First-principles data

rev-vdW-DF2//r²SCAN+rVV10 run on β-Ga2O3 (010), clean surface, reaction Ga* + CH3OH(g) → Ga(OCH3)* + H* (on O) at a top Ga atom (originally bonded to 3 O), surface area of 1.37 nm² per cell (remark: not checked against measurements; the surface is metastable, as it has a lower form) finished: reaction energy of the ligand's uptake = -2.54 eV
rev-vdW-DF2//r²SCAN+rVV10 run on Cl-covered monoclinic HfO2(-111), 9.2 Cl atoms/nm², reaction Hf(py)* + pyridine(g) → Hf(py)2* (py = pyridine) at a top Hf atom (originally bonded to 4 O and 3 Cl), surface area of 1.31 nm² per cell (remark: not checked against measurements; a state may be metastable; crowded by its periodic images; includes the strain of a crowded layer; may include a rearrangement of the surface) finished: reaction energy of the ligand's uptake = -0.71 eV
RPBE//r²SCAN+rVV10 run on (100) crystal plane of beta-phase ZrF4, as a surface, reaction ZrI2* + F* + HI(g) → ZrI3* + HF(g) at a top Zr atom (originally bonded to 6 F), surface area of 1.54 nm² per cell (remark: not checked against measurements) finished: reaction energy of the ligand's uptake = 1.65 eV
rev-vdW-DF2//r²SCAN+rVV10 run on (110) face of alpha-PdCl2, reaction Pd(NH3)* + NH3(g) → Pd(NH3)2* at a top Pd atom (originally bonded to 4 Cl), surface area of 1.55 nm² per cell (remark: not checked against measurements) finished: reaction energy of the ligand's uptake = -1.24 eV
HSE06-D3(BJ)//r²SCAN+rVV10 run on non-crystalline Al2O3 with 7.2 F atoms per square nanometre, reaction Al* + F* + HI(g) → AlI* + HF(g) at a top Al atom (originally bonded to 2 O and 2 F), surface area of 1.11 nm² per cell (remark: not checked against measurements; one patch of a glass that a learned potential made; the surface is metastable, as it has a lower form) finished: reaction energy of the ligand's uptake = 0.14 eV
rev-vdW-DF2//r²SCAN+rVV10 run on bare monoclinic ZrO2(-111), reaction Zr(tfac)* + Htfac(g) → Zr(tfac)2* + H* (on O) (tfac = trifluoroacetylacetonate) at a top Zr atom (originally bonded to 6 O), 1.33 nm² cell (remark: not checked against measurements; a state may be metastable; crowded by its periodic images) finished: reaction energy of the ligand's uptake = -1.67 eV
ωB97M-V//r²SCAN+rVV10 run on MgO (100) surface, no adsorbates, reaction Mg(acnac)* + Hacnac(g) → Mg(acnac)2* + H* (on O) (acnac = 4-iminopent-2-en-2-olate) at a top Mg atom (originally bonded to 5 O), surface area of 1.41 nm² per cell (remark: not checked against measurements) finished: reaction energy of the ligand's uptake = -1.37 eV
ωB97M-V//r²SCAN+rVV10 run on (-111) crystal plane of beta-phase ZrF4, as a surface, reaction Zr(PMe3)* + PMe3(g) → Zr(PMe3)2* at a top Zr atom (originally bonded to 6 F), surface area of 1.80 nm² per cell (remark: not checked against measurements; a state may be metastable) finished: reaction energy of the ligand's uptake = -0.67 eV
RPBE//r²SCAN+rVV10 run on α-AlF3(01-12) at its fivefold site, reaction Al(NH2)* + F* + NH3(g) → Al(NH2)2* + HF(g) at a top Al atom (originally bonded to 5 F), 1.92 nm² cell (remark: not checked against measurements) finished: reaction energy of the ligand's uptake = 1.13 eV
r²SCAN+rVV10 run on sixfold-coordinated site on GaF3(01-12), reaction Ga* + F* + SiCl4(g) → GaCl* + SiFCl3(g) at a top Ga atom (originally bonded to 6 F), surface area of 2.01 nm² per cell (remark: not checked against measurements) finished: reaction energy of the ligand's uptake = -0.75 eV
r²SCAN+rVV10 run on Cu(111) surface with an adatom, reaction Cu* + Htfac(g) → Cu(tfac)* + 0.5 H2(g) (tfac = trifluoroacetylacetonate) at the added Cu atom (originally bonded to 3 Cu), surface area of 1.37 nm² per cell (remark: not checked against measurements) finished: reaction energy of the ligand's uptake = -1.23 eV
HSE06-D3(BJ)//r²SCAN+rVV10 run on MgCl2(10-14), reaction Mg* + Cl* + H2(g) → MgH* + HCl(g) at a top Mg atom (originally bonded to 5 Cl), 1.56 nm² cell (remark: not checked against measurements) finished: reaction energy of the ligand's uptake = 2.22 eV